ScGa2AlO6 (space group R3), -1.2% uniaxial strain along [0001]; PBE; calculated smallest direct gap 4.198 eV
HfSn3S4Se4, freestanding sheet; SCAN (remark: doubtful); ionization energy 6.4 eV
Ga3P2As (space group Cm); r2SCAN; formation energy -0.5 eV per atom
BaPbHf2O6 (space group P4/mmm); PBEsol; formation energy -3.0 eV per atom